hexagonal CuCdZr [P$\bar{6}$m2, hexagonal] by MACE-MPA-0 (machine-learned potential) -> shear modulus (Hill average) 39.99 GPa, Young's modulus (Hill average) 105.3 GPa, elastic constant C11 176.1 GPa, elastic constant C12 84.68 GPa, elastic constant C13 58.41 GPa, elastic constant C33 128.2 GPa